{"compound": "Bi4SeS2", "space_group": "#166", "method": "r²SCAN+rVV10", "elastic constant (C11) [GPa]": 81.1, "elastic constant (C12) [GPa]": 34.7, "elastic constant (C13) [GPa]": 28.8, "elastic constant (C33) [GPa]": 36.0, "elastic constant (C44) [GPa]": 24.3, "elastic constant (C14) [GPa]": 13.9}